formula	symmetry	system	method	total spin population on the Nb atoms [electrons]	total spin population on the O atoms [electrons]	total spin population on the Y atoms [electrons]	total spin population on the Zr atoms [electrons]
monoclinic ZrO2	P21/c	Nb on Zr's site next to Y on Zr's site, charge -1, spin 1/2, about C1 symmetry	HSE06	0.76	0.19	0.00	0.05